First-principles data

r2SCAN on HSE06 geometries gives hafnium on the aluminum site paired with an oxygen monovacancy in α-aluminum(III) oxide (charge -1, spin 1, about C1 symmetry, nucleus: Al with 5 O at 1.83 to 2.07 Å, 2.65 Å from the atom with the most spin, mean of 2 alike) (remark: the ground state is unsure; the isotropic part lacks core polarization) a ²⁷Al isotropic hyperfine coupling constant of 150 MHz and a ²⁷Al anisotropic hyperfine constant b (A∥ = a + 2b) of 8.76 MHz.
DD-PBE0 on HSE06 geometries gives oxygen on the nitrogen site paired with titanium on the aluminum site in aluminium nitride (AlN) (charge 0, spin 1, about Cs symmetry, nucleus: Al with 3 N at 1.85 to 1.88 Å and 1 O at 1.86 Å, 3.18 Å from the atom with the most spin, mean of 2 alike) (remark: the isotropic part lacks core polarization) a ²⁷Al isotropic hyperfine coupling constant of 2.91 MHz and a ²⁷Al anisotropic hyperfine constant b (A∥ = a + 2b) of 0.46 MHz.